Simulation summary

formula & case & theory & remark & result \\
\hline
the gas-phase reaction Ag(hfac)(PH3) → Ag(hfac) + PH3 & hfac: hexafluoroacetylacetonato & CCSD(T)//PBE0-D3(BJ) & not checked against measurements & bond dissociation enthalpy at 298 K 121.6 kJ/mol \\
the gas-phase reaction MgCpI → MgCp + I & - & r²SCAN-D4//PBE0-D3(BJ) & not checked against measurements & bond dissociation enthalpy at 298 K 336.6 kJ/mol \\
the gas-phase reaction VFCl3 → VCl3 + F & - & CCSD(T)//PBE0-D3(BJ) & the program warned about an electronic state & bond dissociation enthalpy at 298 K 455.4 kJ/mol \\
the gas-phase reaction SiMe3(NMe2) → SiMe2(NMe2) + Me & - & PBE0-D3(BJ) & - & bond dissociation enthalpy at 298 K 363.5 kJ/mol; reaction entropy at 298 K and 1 bar 162 J/(mol K) \\
the gas-phase reaction Sc(mmp)3 → Sc(mmp)2 + mmp & mmp: 1-methoxy-2-methyl-2-propoxo & ωB97M-V//PBE0-D3(BJ) & not checked against measurements & bond dissociation enthalpy at 298 K 554.6 kJ/mol; Gibbs energy of reaction at 298 K and 1 bar 486 kJ/mol; Gibbs energy of reaction at 500 K and 1 bar 438 kJ/mol; Gibbs energy of reaction at 700 K and 1 bar 391 kJ/mol \\
gas-phase reaction InF3(C2H4) → InF3 + C2H4 & - & r²SCAN-D4//PBE0-D3(BJ) & this method missed its lab check & bond dissociation enthalpy at 298 K 75.0 kJ/mol \\
gas-phase reaction PMeCl2 → PCl2 + Me & - & ωB97M-V//PBE0-D3(BJ) & - & bond dissociation enthalpy at 298 K 299.2 kJ/mol; Gibbs energy of reaction at 298 K and 1 bar 251 kJ/mol; Gibbs energy of reaction at 500 K and 1 bar 219 kJ/mol; Gibbs energy of reaction at 700 K and 1 bar 186 kJ/mol \\
gas-phase reaction InMe2(OH) → InMe(OH) + Me & - & ωB97M-V//PBE0-D3(BJ) & not checked against measurements & bond dissociation enthalpy at 298 K 262.4 kJ/mol; Gibbs energy of reaction at 298 K and 1 bar 218 kJ/mol; Gibbs energy of reaction at 500 K and 1 bar 185 kJ/mol; Gibbs energy of reaction at 700 K and 1 bar 153 kJ/mol \\
gas-phase reaction AlCl2(NHiPr) → AlCl2 + NHiPr & - & PBE0-D3(BJ) & not checked against measurements & bond dissociation enthalpy at 298 K 400.6 kJ/mol; reaction entropy at 298 K and 1 bar 192 J/(mol K) \\
gas-phase reaction Bi(OEt)3 → Bi(OEt)2 + OEt & - & CCSD(T)//PBE0-D3(BJ) & not checked against measurements & bond dissociation enthalpy at 298 K 280.7 kJ/mol \\
gas-phase reaction Y(vinyl)Cl2 → YCl2 + vinyl & - & CCSD(T)//PBE0-D3(BJ) & not checked against measurements & bond dissociation enthalpy at 298 K 343.6 kJ/mol \\
gas-phase reaction NbO(NEt2)3 → NbO(NEt2)2 + NEt2 & - & r²SCAN-D4//PBE0-D3(BJ) & not checked against measurements & bond dissociation enthalpy at 298 K 326.4 kJ/mol \\
gas-phase reaction RhCp(CO)(NCMe) → RhCp(CO) + MeCN & NCMe: acetonitrile & CCSD(T)//PBE0-D3(BJ) & not checked against measurements; a ground state's spin is unsure & bond dissociation enthalpy at 298 K 135.8 kJ/mol \\
gas-phase reaction AlF3(C2H4) → AlF3 + C2H4 & - & ωB97M-V//PBE0-D3(BJ) & this method missed its lab check & bond dissociation enthalpy at 298 K 69.7 kJ/mol; Gibbs energy of reaction at 298 K and 1 bar 32 kJ/mol; Gibbs energy of reaction at 500 K and 1 bar 6 kJ/mol; Gibbs energy of reaction at 700 K and 1 bar -20 kJ/mol \\
gas-phase reaction SeH(OtBu) → SeH + OtBu & - & PBE0-D3(BJ) & not checked against measurements & bond dissociation enthalpy at 298 K 208.3 kJ/mol; reaction entropy at 298 K and 1 bar 151 J/(mol K) \\
gas-phase reaction In(Me-amd)3 → In(Me-amd)2 + Me-amd & Me-amd: N,N'-dimethylacetamidinato & PBE0-D3(BJ) & not checked against measurements & bond dissociation enthalpy at 298 K 309.1 kJ/mol; reaction entropy at 298 K and 1 bar 199 J/(mol K) \\
gas-phase reaction AsI → As + I & - & CCSD(T)//PBE0-D3(BJ) & - & bond dissociation enthalpy at 298 K 187.5 kJ/mol \\
gas-phase reaction ZnMe(NSi2H6) → ZnMe + NSi2H6 & NSi2H6: disilylamido & r²SCAN-D4//PBE0-D3(BJ) & not checked against measurements & bond dissociation enthalpy at 298 K 375.7 kJ/mol \\
the gas-phase reaction GeH3(OMe) → GeH3 + OMe & - & ωB97M-V//PBE0-D3(BJ) & not checked against measurements & bond dissociation enthalpy at 298 K 353.7 kJ/mol; Gibbs energy of reaction at 298 K and 1 bar 307 kJ/mol; Gibbs energy of reaction at 500 K and 1 bar 275 kJ/mol; Gibbs energy of reaction at 700 K and 1 bar 244 kJ/mol \\
gas-phase reaction SiCl3(NEtMe) → SiCl3 + NEtMe & - & ωB97M(2)//PBE0-D3(BJ) & not checked against measurements & bond dissociation enthalpy at 298 K 414.6 kJ/mol \\
gas-phase reaction Sn(OMe)4 → Sn(OMe)3 + OMe & - & ωB97M-V//PBE0-D3(BJ) & not checked against measurements & bond dissociation enthalpy at 298 K 297.2 kJ/mol; Gibbs energy of reaction at 298 K and 1 bar 246 kJ/mol; Gibbs energy of reaction at 500 K and 1 bar 208 kJ/mol; Gibbs energy of reaction at 700 K and 1 bar 171 kJ/mol \\
gas-phase reaction InMe2(acac) → InMe(acac) + Me & acac: acetylacetonato & ωB97M(2)//PBE0-D3(BJ) & not checked against measurements & bond dissociation enthalpy at 298 K 280.3 kJ/mol \\
the gas-phase reaction AuMe(PEt3) → AuMe + PEt3 & - & ωB97M(2)//PBE0-D3(BJ) & this method missed its lab check & bond dissociation enthalpy at 298 K 207.5 kJ/mol \\
gas-phase reaction Nb(NtBu)(OEt)3 → Nb(NtBu)(OEt)2 + OEt & - & ωB97M(2)//PBE0-D3(BJ) & not checked against measurements & bond dissociation enthalpy at 298 K 445.7 kJ/mol \\